Calculated properties

| Crystal | System | Theory | Remark | d(W–N) at the TS (bond formed) [Å] | d(N–H) at the TS (bond cleaved) [Å] | d(W–F) at the TS (bond cleaved) [Å] | Lower bound on ν‡ (imaginary mode, absolute value) [cm-1] |
|---|---|---|---|---|---|---|---|
| β-Si3N4 (0001) surface with NH2 and NH densities of 6.0 and 6.0 nm⁻², respectively | reaction N-H* + WF6 → N-WF5* + HF (first ligand exchange), surface cell area 1.50 nm² | r2SCAN+rVV10 | other bonds change too | 1.90 | 1.08 | 2.56 | 188 |